First-principles data

Compound, Space group, Case, Method, Result
GaAlAs2, P4/mmm, -, r²SCAN+rVV10, heat of formation -0.2 eV/atom
orthorhombic Ge4Si2Ta3, "C222, No. 21", +2% uniaxial strain along [001], LAK, density of electronic states g(E) within roughly 0.2 eV on either side of the Fermi level 0.363 states/eV per atom